{"compound": "low-density a-InGaZnO4 model with ρ = 4.75 g·cm⁻³", "system": "O atom (bonded to 1 In, 1 Ga and 1 Zn; 2.27 Å from the defect) at an O vacancy holding one H (charge -1; as H on metal; the missing O was bonded to 1 In, 1 Ga and 2 Zn; nearest metals Zn at 1.7 Å, Ga at 2.0 Å, Zn at 2.3 Å, In at 2.5 Å and Zn at 3.2 Å)", "method": "HSE06 on r2SCAN geometries", "remark": "such values missed their lab check; a learned potential made the glass; it may ionize in a larger cell; metals trap two of the electrons, and in HSE06 such forms are almost never as stable as charge +1", "quadrupole coupling C_Q of ¹⁷O [MHz]": 5.13}
{"compound": "non-crystalline In-Ga oxide of metal composition In:Ga = 1:2", "system": "O atom (of a hydroxyl; neighbours In at 2.13 Å (which has 6 O), In at 2.17 Å (6 O); H at 0.980 Å; 0.98 Å from the defect) at interstitial H (charge +1; as a hydroxyl; nearest metals Ga at 2.4 Å, In at 2.5 Å, Ga at 2.6 Å, In at 2.7 Å and Ga at 2.8 Å)", "method": "r2SCAN", "remark": "such values missed their lab check; a learned potential made the glass; the sign means little, as η is near 1", "quadrupole coupling C_Q of ¹⁷O [MHz]": 6.25, "field-gradient asymmetry η": 0.79}
{"compound": "amorphous phase of In-Ga-Zn-O with 3:1:2 cation stoichiometry", "system": "O atom (bonded to 2 In and 1 Zn; to 3 In and 1 Zn without the defect; 2.57 Å from the defect) at an O vacancy holding one H (charge -1; as H on metal; the missing O was bonded to 2 In and 1 Ga; nearest metals Ga at 1.8 Å, In at 2.2 Å, In at 2.4 Å, Ga at 3.4 Å and Zn at 3.5 Å)", "method": "HSE06 on r2SCAN geometries", "remark": "such values missed their lab check; a learned potential made the glass; it may ionize in a larger cell; metals trap two of the electrons, and in HSE06 such forms are almost never as stable as charge +1", "quadrupole coupling C_Q of ¹⁷O [MHz]": 4.80}
{"compound": "amorphous In-Zn oxide (In:Zn = 1:3)", "system": "O atom (bonded to 1 In and 3 Zn; 2.74 Å from the defect) at interstitial H (charge -1; as H on metal; nearest metals Zn at 1.6 Å, Zn at 1.9 Å, In at 2.7 Å, Zn at 2.9 Å and Zn at 2.9 Å)", "method": "LAK on r2SCAN geometries", "remark": "such values missed their lab check; a learned potential made the glass; usually not the lowest form at this charge; includes a lasting rearrangement of the glass", "quadrupole coupling C_Q of ¹⁷O [MHz]": -2.74}
{"compound": "amorphous phase of In-Ga-Zn-O with 2:2:1 cation stoichiometry", "system": "O atom (of a hydroxyl; neighbours Ga at 1.99 Å (which has 4 O), In at 2.24 Å (6 O), In at 2.25 Å (6 O); H at 0.988 Å; 0.99 Å from the defect) at interstitial H (charge +1; as a hydroxyl; nearest metals In at 2.6 Å, Ga at 2.6 Å, In at 2.7 Å, Ga at 2.7 Å and Ga at 3.0 Å)", "method": "r2SCAN", "remark": "such values missed their lab check; a learned potential made the glass", "quadrupole coupling C_Q of ¹⁷O [MHz]": -5.20, "field-gradient asymmetry η": 0.28}
{"compound": "amorphous In-Ga-Zn oxide (In:Ga:Zn = 3:1:1)", "system": "O atom (bonded to 4 In at 2.12 to 2.31 Å), defect-free, quenched sample 3", "method": "r2SCAN with semicore states", "remark": "such values missed their lab check; a learned potential made the glass", "quadrupole coupling C_Q of ¹⁷O [MHz]": 5.70}
{"compound": "amorphous Ga2O3", "system": "O atom (bonded to 3 Ga at 1.86 to 1.93 Å), defect-free, quenched sample 1", "method": "r2SCAN", "remark": "such values missed their lab check; a learned potential made the glass", "quadrupole coupling C_Q of ¹⁷O [MHz]": 6.11, "field-gradient asymmetry η": 0.71}
{"compound": "amorphous phase of In-Ga-Zn-O with 1:4:1 cation stoichiometry", "system": "O atom (bonded to 1 In and 2 Ga at 1.96 to 2.22 Å), melt-quench model no. 1, without defects", "method": "HSE06 on r2SCAN geometries", "remark": "such values missed their lab check; a learned potential made the glass", "quadrupole coupling C_Q of ¹⁷O [MHz]": 4.36}
{"compound": "non-crystalline In-Ga oxide of metal composition In:Ga = 3:1", "system": "O atom (bonded to 4 In at 2.12 to 2.22 Å), melt-quench model no. 3, without defects", "method": "r2SCAN", "remark": "such values missed their lab check; a learned potential made the glass; the sign means little, as η is near 1", "quadrupole coupling C_Q of ¹⁷O [MHz]": 2.47, "field-gradient asymmetry η": 0.94}
{"compound": "non-crystalline In-Ga oxide of metal composition In:Ga = 1:1", "system": "O atom (bonded to 4 In at 2.17 to 2.31 Å), melt-quench model no. 4, without defects", "method": "LAK on r2SCAN geometries", "remark": "such values missed their lab check; a learned potential made the glass", "quadrupole coupling C_Q of ¹⁷O [MHz]": -1.57}
{"compound": "amorphous phase of In-Ga-Zn-O with 4:2:3 cation stoichiometry", "system": "O atom (bonded to 4 In at 2.19 to 2.28 Å), melt-quench model no. 4, without defects", "method": "LAK on r2SCAN geometries", "remark": "such values missed their lab check; a learned potential made the glass", "quadrupole coupling C_Q of ¹⁷O [MHz]": -2.29}
{"compound": "non-crystalline Ga-Zn oxide of metal composition Ga:Zn = 5:1", "system": "O atom (bonded to 3 Ga; to 4 Ga without the defect; 2.48 Å from the defect) at interstitial H (charge -1; as a hydroxyl; nearest metals Ga at 2.5 Å, Ga at 2.6 Å, Ga at 2.6 Å, Ga at 2.7 Å and Ga at 2.8 Å)", "method": "r2SCAN", "remark": "such values missed their lab check; a learned potential made the glass; metals trap two of the electrons, and in HSE06 such forms are almost never as stable as charge +1", "quadrupole coupling C_Q of ¹⁷O [MHz]": 5.14, "field-gradient asymmetry η": 0.32}